β-gallium oxide, Na substituting for Ga, charge -1, spin 1/2, on the Ga site with 6 O at a mean 2.00 Å, about C1 symmetry, nucleus: O with 3 Ga at 1.84 to 1.97 Å, 2.8 Å from the atom with the most spin / HSE / isotropic ¹⁷O hyperfine constant A_iso -13.8 MHz / ¹⁷O dipolar hyperfine coupling T (A∥ = a_iso + 2T) -9.93 MHz / ¹⁷O NQCC 4.24 MHz / quadrupolar asymmetry parameter ηQ 0.48 / local spin population from Voronoi analysis 0.055 electrons / s-orbital spin population in the atom's PAW sphere 0.002 electrons
α-quartz silica, Ag interstitial, charge 0, spin 1/2, about C2 symmetry, nucleus: O with 2 Si at 1.62 Å, 4.57 Å from the atom with the most spin, mean of 2 alike / HSE (remark: this charge is never the stable one) / isotropic ¹⁷O hyperfine constant A_iso -5.11 MHz / ¹⁷O dipolar hyperfine coupling T (A∥ = a_iso + 2T) -1.03 MHz / ¹⁷O NQCC -4.80 MHz / quadrupolar asymmetry parameter ηQ 0.33 / local spin population from Voronoi analysis 0.006 electrons / s-orbital spin population in the atom's PAW sphere 0.001 electrons
hafnon (hafnium silicate), H interstitial paired with the O vacancy, charge -2, spin 1/2, about C1 symmetry, nucleus: O with 1 Si at 1.62 Å and 2 Hf at 2.17 to 2.19 Å, 3.7 Å from the atom with the most spin / HSE / isotropic ¹⁷O hyperfine constant A_iso -11.3 MHz / ¹⁷O dipolar hyperfine coupling T (A∥ = a_iso + 2T) -2.52 MHz / ¹⁷O NQCC -2.87 MHz / quadrupolar asymmetry parameter ηQ 0.89 / local spin population from Voronoi analysis 0.044 electrons / s-orbital spin population in the atom's PAW sphere 0.001 electrons
bixbyite indium oxide, O interstitial paired with an O interstitial, charge +1, spin 1/2, about C1 symmetry, nucleus: O with 1 O at 1.33 Å and 2 In at 2.23 to 2.28 Å, 1.33 Å from the atom with the most spin / HSE / isotropic ¹⁷O hyperfine constant A_iso -31.6 MHz / ¹⁷O dipolar hyperfine coupling T (A∥ = a_iso + 2T) -64.3 MHz / ¹⁷O NQCC -14.7 MHz / quadrupolar asymmetry parameter ηQ 0.74 / local spin population from Voronoi analysis 0.355 electrons / s-orbital spin population in the atom's PAW sphere 0.006 electrons
baddeleyite-type hafnium oxide, B substituting for Hf, charge 0, spin 1/2, about C1 symmetry, nucleus: O with 3 Hf at 2.11 to 2.23 Å and 1 O at 2.19 Å, with the most spin / DD-PBE0 on HSE06 geometries / isotropic ¹⁷O hyperfine constant A_iso -35.5 MHz / ¹⁷O dipolar hyperfine coupling T (A∥ = a_iso + 2T) -103 MHz / ¹⁷O NQCC -10.6 MHz / local spin population from Voronoi analysis 0.653 electrons
HfZrO4 (space group Pc), La on Hf's site, polar orthorhombic phase, Hf and Zr in alternate (001) planes, charge +2, spin 3/2, about C1 symmetry, nucleus: O with 1 O at 2.08 Å, 1 Hf at 2.11 Å, 1 Zr at 2.11 Å and 1 La at 2.32 Å, 5.2 Å from the atom with the most spin / HSE (remark: a lower, rearranged state exists; the defect's images may have set the spin's place) / isotropic ¹⁷O hyperfine constant A_iso -19.9 MHz / ¹⁷O dipolar hyperfine coupling T (A∥ = a_iso + 2T) -28.7 MHz / ¹⁷O NQCC -8.95 MHz / quadrupolar asymmetry parameter ηQ 0.36 / local spin population from Voronoi analysis 0.527 electrons / s-orbital spin population in the atom's PAW sphere 0.011 electrons
sinoite (disilicon dinitride oxide), N vacancy paired with B substituting for Si, charge -1, spin 1/2, about C1 symmetry, nucleus: O with 2 Si at 1.61 to 1.65 Å, 4.71 Å from the atom with the most spin / DD-PBE0 on HSE06 geometries (remark: this charge is never the stable one) / isotropic ¹⁷O hyperfine constant A_iso -38.3 MHz / ¹⁷O dipolar hyperfine coupling T (A∥ = a_iso + 2T) -5.21 MHz / ¹⁷O NQCC -4.96 MHz / local spin population from Voronoi analysis 0.036 electrons
α-quartz GeO2 (space group P3121), vacancy of O, charge +1, spin 1/2, about C1 symmetry, nucleus: O with 2 Ge at 1.74 to 1.77 Å, 1.77 Å from the atom with the most spin, the higher in isotropic coupling's size of 2 such / HSE (remark: this charge is never the stable one) / isotropic ¹⁷O hyperfine constant A_iso -106 MHz / ¹⁷O dipolar hyperfine coupling T (A∥ = a_iso + 2T) -12.3 MHz / ¹⁷O NQCC -7.98 MHz / quadrupolar asymmetry parameter ηQ 0.46 / local spin population from Voronoi analysis 0.082 electrons / s-orbital spin population in the atom's PAW sphere 0.012 electrons
IGZO (InGaZnO₄) (space group P2/m), O interstitial, Ga and Zn ordered in rows, charge +1, spin 1/2, about Cs symmetry, nucleus: O with 1 O at 1.31 Å and 2 In at 2.27 Å, part of the defect, 1.31 Å from the atom with the most spin / r2SCAN on HSE06 geometries (remark: the state is in doubt; in a test radical the isotropic part was over 25% off the all-electron value) / isotropic ¹⁷O hyperfine constant A_iso -55.4 MHz / ¹⁷O dipolar hyperfine coupling T (A∥ = a_iso + 2T) -73.0 MHz
rutile tin dioxide, H interstitial paired with the Sn vacancy, charge -2, spin 1/2, about C1 symmetry, nucleus: O with 2 Sn at 2.07 to 2.10 Å, with the most spin / r2SCAN on HSE06 geometries (remark: in a test radical the isotropic part was over 25% off the all-electron value) / isotropic ¹⁷O hyperfine constant A_iso -99.8 MHz / ¹⁷O dipolar hyperfine coupling T (A∥ = a_iso + 2T) -125 MHz
α-alumina, Al vacancy paired with N substituting for O, charge -1, spin 1/2, about C1 symmetry, nucleus: O with 4 Al at 1.87 to 1.97 Å, 2.78 Å from the atom with the most spin / HSE / isotropic ¹⁷O hyperfine constant A_iso -7.80 MHz / ¹⁷O dipolar hyperfine coupling T (A∥ = a_iso + 2T) -3.09 MHz / ¹⁷O NQCC 2.40 MHz / quadrupolar asymmetry parameter ηQ 0.58 / local spin population from Voronoi analysis 0.017 electrons / s-orbital spin population in the atom's PAW sphere 0.001 electrons
monoclinic zirconia, O interstitial, charge -1, spin 1/2, about C1 symmetry, nucleus: O with 3 Zr at 2.06 to 2.12 Å, 4.46 Å from the atom with the most spin / HSE (remark: this charge is never the stable one) / isotropic ¹⁷O hyperfine constant A_iso -5.07 MHz / ¹⁷O dipolar hyperfine coupling T (A∥ = a_iso + 2T) -2.98 MHz / ¹⁷O NQCC -0.80 MHz / quadrupolar asymmetry parameter ηQ 0.63 / local spin population from Voronoi analysis 0.017 electrons / s-orbital spin population in the atom's PAW sphere 0.001 electrons
MgO (space group Fm-3m), vacancy of Mg, charge +1, spin 3/2, about C2v symmetry, nucleus: O with 5 Mg at 2.05 to 2.09 Å, 3.03 Å from the atom with the most spin, mean of 2 alike / HSE (remark: HSE06, which gave the structure, may spread the hole too far) / isotropic ¹⁷O hyperfine constant A_iso -5.55 MHz / ¹⁷O dipolar hyperfine coupling T (A∥ = a_iso + 2T) -6.90 MHz / ¹⁷O NQCC -1.73 MHz / quadrupolar asymmetry parameter ηQ 0.44 / local spin population from Voronoi analysis 0.156 electrons / s-orbital spin population in the atom's PAW sphere 0.004 electrons
wurtzite zinc oxide (space group P6₃mc), O vacancy paired with N substituting for O, charge 0, spin 1/2, about Cs symmetry, nucleus: O with 4 Zn at 1.94 to 1.99 Å, 1.94 Å from the atom with the most spin, mean of 2 alike, the lower in isotropic coupling's size of 2 such / r2SCAN on HSE06 geometries (remark: this charge is never the stable one; in a test radical the isotropic part was over 25% off the all-electron value) / isotropic ¹⁷O hyperfine constant A_iso -14.1 MHz / ¹⁷O dipolar hyperfine coupling T (A∥ = a_iso + 2T) -3.48 MHz
hexagonal lanthanum oxide, H interstitial, charge 0, spin 1/2, about D3d symmetry, nucleus: O with 6 La at 2.72 to 2.74 Å and 1 H at 3.05 Å, 3.05 Å from the atom with the most spin, mean of 2 alike / r2SCAN on HSE06 geometries (remark: this charge is never the stable one; in a test radical the isotropic part was over 25% off the all-electron value) / isotropic ¹⁷O hyperfine constant A_iso -1.89 MHz / ¹⁷O dipolar hyperfine coupling T (A∥ = a_iso + 2T) -1.82 MHz
cubic Y2O3 (space group Ia-3), vacancy of Y, charge -2, spin 1/2, on the Y site with 6 O at a mean 2.28 Å, about C1 symmetry, nucleus: O with 4 Y at 2.27 to 2.37 Å, 2.76 Å from the atom with the most spin / HSE (remark: this charge is never the stable one) / isotropic ¹⁷O hyperfine constant A_iso -6.07 MHz / ¹⁷O dipolar hyperfine coupling T (A∥ = a_iso + 2T) -7.37 MHz / ¹⁷O NQCC -0.54 MHz / quadrupolar asymmetry parameter ηQ 0.61 / local spin population from Voronoi analysis 0.040 electrons / s-orbital spin population in the atom's PAW sphere 0.001 electrons